BaGaGe (P63/mmc), r2SCAN structure
functional: r²SCAN with spin–orbit coupling + Boltzmann transport with a constant mean free path
remark: the same calculation in r2SCAN missed its lab check; a component's sign depends on the scattering that is assumed
ordinary low-field Hall coefficient RH for B ∥ a at 295 K (negative for electrons): -1.11 ×10⁻¹⁰ m³/C
ordinary part of the weak-field Hall coefficient at 295 K for H//c (RH < 0 if electron-like): -7.36 ×10⁻¹⁰ m³/C
orientation-averaged normal Hall coefficient at 295 K (low field, negative for n-type conduction): -3.19 ×10⁻¹⁰ m³/C

an isolated pair of neutral Na and Br atoms, lowest electronic state found, head-on collision, by centre-of-mass energy
functional: scalar-relativistic PBE0
remark: not checked against measurements
minimum interatomic separation R_min in a collision at 1000 eV: 0.4598 Å
minimum interatomic separation R_min in a collision at 3000 eV: 0.3025 Å

reaction in water in which H2O2 oxidizes the Si–H bond of Si(SiH3)3–H (a molecular model of silicon), stepwise oxidative pathway, 1 M etchant, 3 added explicit waters
functional: DLPNO-CCSD(T)/CBS//B3LYP-D4 plus ωB97M-V/SMD solvation
remark: this method missed its lab check; the change with temperature is unreliable
log10 of the pseudo-first-order Eyring rate constant per bond in s⁻¹ at 80 °C and 1 mol/L etchant: -11.7

a-InGaO (In:Ga = 3:1), O atom (bonded to 4 In at 2.13 to 2.18 Å), quenched, defect-free, sample ID 1
functional: r²SCAN with semicore states
remark: such values missed their lab check; a learned potential made the glass; the sign means little, as η is near 1
¹⁷O NMR quadrupolar coupling parameter C_Q: -2.05 MHz

(101)-oriented α-cristobalite SiO2 with a single-silanol surface concentration of 4.9 × 10¹⁴ cm⁻², C atom (in C10H25HfN2O; bonded to 2 H, N and C; one of 2 alike) of the adsorbed product of the step O-Hf(NEtMe)3* + tBuOH → O-Hf(NEtMe)2(OtBu)* + HNEtMe (earlier: Hf(NEtMe)4 binds at O-H and loses NEtMe as HNEtMe), adsorbed at a surface density of 0.61 × 10¹⁴ per cm²
functional: HSE06 ΔSCF on r²SCAN+rVV10 geometries
remark: not checked against measurements; the product may have lower forms
C 1s core-level shift with respect to C bound to 2 H, N and C in gaseous TEMAH: -0.26 eV

decomposition of surface-bound SiBr3CH3 to surface-bound SiBr2CH3 and bromine adatom on Mo(110)
functional: RPBE//rev-vdW-DF2
remark: not checked against measurements
reaction energy E_rxn, non-interacting separate adsorbates: -1.09 eV

Al2O3 on Al0.25Ga0.75N(0001), Al atom (bonded to 5 O at 1.83 to 1.97 Å; 1.7 Å into the amorphous Al2O3 from the interface at the Ga face (0001) of Al0.25Ga0.75N) in a stack
functional: r²SCAN ΔSCF on HSE06 geometries
remark: atoms' shifts narrowly missed their lab check; one small model of the interface; the glass has partly ordered; the frozen core made Al's shifts 12% off in test molecules; includes this model's interface dipole
core-level shift (CLS) of Al 2p from its mean binding energy at interior sites of the Al0.25Ga0.75N: 1.56 eV

free-standing (101) slab of polar orthorhombic (Pca21) HfO2 with 8 cation layers, polar along c, each face carrying 3 NH3 per 36 Å² surface cell
functional: PBEsol on r²SCAN+rVV10 geometries
remark: not checked against measurements; it may have no barrier to the lower form; some molecules are loosely bound and turn easily; sensitive to the arrangement of H; only metastable
difference in vacuum energy level, positively poled face minus negatively poled face: -2.29 eV